First-principles data

Al on Ga's site near the interface of amorphous Al2O3 on β-Ga2O3(-201), interface 1, 7.0 Å deep in β-Ga2O3 | HSE06 (remark: one site in one model; shallow levels aren't counted) | stable charge across the gap of β-Ga2O3 0.00 e